Within PBE0-D3(BJ)//ωB97X-D3(BJ), AsO2⁺ formation from gas-phase AsO2I (e⁻ + AsO2I → AsO2⁺ + I + 2e⁻) (remark: not checked against measurements) is found to have a thermochemical threshold energy at 0 K of 12.31 eV.
Within CCSD(T)//ωB97X-D3(BJ), gas-phase negative ion formation via e⁻ + NbOBr → NbO⁻ + Br (remark: not checked against measurements; some of this molecule's thresholds have a large triples correction) is found to have a thermochemical threshold energy at 0 K of 2.56 eV.
Within ωB97M-V//ωB97X-D3(BJ), the gas-phase dissociative electron attachment e⁻ + BHMe2 → BMe2 + H⁻ (remark: not checked against measurements) is found to have a thermochemical threshold energy at 0 K of 3.69 eV.
Within ωB97M-V//ωB97X-D3(BJ), the gas-phase dissociative ionization e⁻ + WCl5(OiPr) → WCl4(OiPr)⁺ + Cl + 2 e⁻ (remark: not checked against measurements) is found to have a thermochemical threshold energy at 0 K of 10.14 eV.
Within r2SCAN-D4//ωB97X-D3(BJ), the gas-phase dissociative electron attachment e⁻ + Se(SiMe3)F → Se(SiMe3)⁻ + F (remark: not checked against measurements) is found to have a thermochemical threshold energy at 0 K of 0.88 eV.
Within B2GP-PLYP-D3(BJ)//ωB97X-D3(BJ), dissociative electron attachment to gas-phase BCl(NH3) yielding Cl⁻ and B(NH3) (remark: not checked against measurements) is found to have a thermochemical threshold energy at 0 K of 1.33 eV.
Within PBE0-D3(BJ)//ωB97X-D3(BJ), the gas-phase ion-pair formation e⁻ + acac → CH3CCHC(O)CH3⁺ + O⁻ + e⁻ (parent molecule: the neutral radical of the acetylacetonato ligand) (remark: not checked against measurements) is found to have a thermochemical threshold energy at 0 K of 11.56 eV.
Within PBE0-D3(BJ)//ωB97X-D3(BJ), the electron-induced cleavage of a free PtO(OH) molecule into neutral PtO, the OH⁺ fragment ion and 2 outgoing electrons (remark: not checked against measurements) is found to have a thermochemical threshold energy at 0 K of 16.30 eV.
gas-phase negative ion formation via e⁻ + AlHFCl → AlHF⁻ + Cl was studied in B2GP-PLYP-D3(BJ)//ωB97X-D3(BJ) (remark: not checked against measurements), where its thermochemical threshold energy at 0 K equals 3.84 eV.
the gas-phase dissociative ionization e⁻ + Mo(iPrCp)2 → Mo(iPrCp) + iPrCp⁺ (rearranged) + 2 e⁻ was studied in B2GP-PLYP-D3(BJ)//ωB97X-D3(BJ) (remark: not checked against measurements), where its thermochemical threshold energy at 0 K equals 12.85 eV.
Within ωB97M-V//ωB97X-D3(BJ), gas-phase negative ion formation via e⁻ + MoF4Cl → MoF3Cl⁻ + F (remark: not checked against measurements) is found to have a thermochemical threshold energy at 0 K of 1.28 eV.
the gas-phase ion-pair formation e⁻ + InH3(SMe2) → InH3⁻ + Me2S⁺ + e⁻ was studied in ωB97M-V//ωB97X-D3(BJ) (remark: not checked against measurements), where its thermochemical threshold energy at 0 K equals 8.70 eV.
Within B2GP-PLYP-D3(BJ)//ωB97X-D3(BJ), dissociative electron attachment to gas-phase SiH2FBr yielding Br⁻ and SiH2F (remark: not checked against measurements) is found to have a thermochemical threshold energy at 0 K of 0.84 eV.
Within r2SCAN-D4//ωB97X-D3(BJ), the gas-phase dissociative ionization e⁻ + MoCl3Br2 → MoCl2Br2⁺ + Cl + 2 e⁻ (remark: not checked against measurements) is found to have a thermochemical threshold energy at 0 K of 10.45 eV.
Within ωB97M-V//ωB97X-D3(BJ), the gas-phase dissociative ionization e⁻ + GeO2 → GeO⁺ + O + 2 e⁻ (remark: not checked against measurements; unsure, as CCSD(T) disagrees) is found to have a thermochemical threshold energy at 0 K of 13.49 eV.
the reaction TaOF(g) + e⁻ → TaF⁺(g) + O⁻(g) + e⁻ was studied in r2SCAN-D4//ωB97X-D3(BJ) (remark: not checked against measurements), where its thermochemical threshold energy at 0 K equals 14.12 eV.
Within PBE0-D3(BJ)//ωB97X-D3(BJ), the gas-phase dissociative ionization e⁻ + Nb(NtBu)Br3 → Nb(NtBu)Br2⁺ + Br + 2 e⁻ (remark: not checked against measurements) is found to have a thermochemical threshold energy at 0 K of 11.37 eV.
the gas-phase dissociative ionization e⁻ + SiCl4(PMe3) → SiCl3(PMe3) + Cl⁺ + 2 e⁻ was studied in r2SCAN-D4//ωB97X-D3(BJ) (remark: not checked against measurements), where its thermochemical threshold energy at 0 K equals 17.06 eV.
Within ωB97M-V//ωB97X-D3(BJ), the gas-phase dissociative electron attachment e⁻ + AlMe2(NEtMe) → AlMe2⁻ + NEtMe (remark: not checked against measurements) is found to have a thermochemical threshold energy at 0 K of 3.19 eV.
Within ωB97M-V//ωB97X-D3(BJ), the gas-phase dissociative ionization e⁻ + TeMeBr → TeBr⁺ + CH3 + 2 e⁻ (remark: not checked against measurements) is found to have a thermochemical threshold energy at 0 K of 10.90 eV.
the gas-phase dissociative ionization e⁻ + InHBr → InH + Br⁺ + 2 e⁻ was studied in PBE0-D3(BJ)//ωB97X-D3(BJ) (remark: not checked against measurements), where its thermochemical threshold energy at 0 K equals 14.06 eV.
Within B2GP-PLYP-D3(BJ)//ωB97X-D3(BJ), the formation of the CO⁺/CoF(CO)2⁻ ion pair in electron collisions with free CoF(CO)3 molecules (remark: not checked against measurements; a ground state's spin is unsure; spin-contaminated) is found to have a thermochemical threshold energy at 0 K of 13.43 eV.
Within PBE0-D3(BJ)//ωB97X-D3(BJ), the gas-phase dissociative ionization e⁻ + SiMe2(NMe2) → SiMe2 + NMe2⁺ + 2 e⁻ (remark: not checked against measurements; a ground state's spin is unsure; the ion is taken intact, though it has a lower isomer) is found to have a thermochemical threshold energy at 0 K of 11.65 eV.
Within ωB97M-V//ωB97X-D3(BJ), the gas-phase dissociative ionization e⁻ + BCl2(NMe3) → BCl2⁺ + NMe3 + 2 e⁻ (remark: not checked against measurements) is found to have a thermochemical threshold energy at 0 K of 8.63 eV.
the gas-phase dissociative electron attachment e⁻ + [LiBr]2 → LiBr⁻ + LiBr was studied in ωB97M-V//ωB97X-D3(BJ) (remark: not checked against measurements), where its thermochemical threshold energy at 0 K equals 1.53 eV.
the gas-phase dissociative electron attachment e⁻ + Zr(OiPr)3 → Zr(OiPr)2 + OiPr⁻ was studied in PBE0-D3(BJ)//ωB97X-D3(BJ) (remark: not checked against measurements; a ground state's spin is unsure), where its thermochemical threshold energy at 0 K equals 3.50 eV.
the gas-phase dissociative electron attachment e⁻ + Ga(tBu)3 → Ga(tBu)2⁻ + tBu was studied in B2GP-PLYP-D3(BJ)//ωB97X-D3(BJ) (remark: not checked against measurements), where its thermochemical threshold energy at 0 K equals 1.44 eV.
Within B2GP-PLYP-D3(BJ)//ωB97X-D3(BJ), the reaction MoO2(OH)2(g) + e⁻ → MoO(OH)2⁺(g) + O⁻(g) + e⁻ (remark: not checked against measurements) is found to have a thermochemical threshold energy at 0 K of 13.20 eV.
Within ωB97M-V//ωB97X-D3(BJ), Br atom loss on electron ionization of gaseous SeO2Br2 leaving a rearranged SeO2Br⁺ cation and 2 free electrons (remark: not checked against measurements) is found to have a thermochemical threshold energy at 0 K of 10.29 eV.
Within ωB97M-V//ωB97X-D3(BJ), the reaction IrCl4(g) + e⁻ → IrCl3⁺(g) + Cl⁻(g) + e⁻ (remark: not checked against measurements; a ground state's spin is unsure) is found to have a thermochemical threshold energy at 0 K of 8.09 eV.
Within ωB97M-V//ωB97X-D3(BJ), the formation of the CO⁺/Ir(SiH3)(CO)⁻ ion pair in electron collisions with free Ir(SiH3)(CO)2 molecules (remark: not checked against measurements; includes a large, rough spin-orbit shift) is found to have a thermochemical threshold energy at 0 K of 13.98 eV.
the gas-phase dissociative ionization e⁻ + VO(OMe) → V(OMe)⁺ + O + 2 e⁻ was studied in PBE0-D3(BJ)//ωB97X-D3(BJ) (remark: not checked against measurements), where its thermochemical threshold energy at 0 K equals 12.67 eV.